First-principles data

a (010)-oriented SrCa5S6 surface (C2/m) (18.1 Å thin film) was studied in HSE, where its surface formation energy equals 1.00 J/m^2.
Within HSE, a (110)-oriented ZrGeO4 surface (I41/amd) (7.1 Å thin film) is found to have a surface formation energy of 1.13 J/m^2.
Within r2SCAN+SOC, the (100) surface of WRh2Cu (I4/mmm) (5.8 Å film) is found to have a surface formation energy of 2.87 J/m^2.
a (100)-oriented KAgF3 surface (Pnma) (12.3 Å thin film) was studied in HISS (remark: doubtful: it includes the strain energy of another functional's geometry), where its surface formation energy equals 0.08 J/m^2.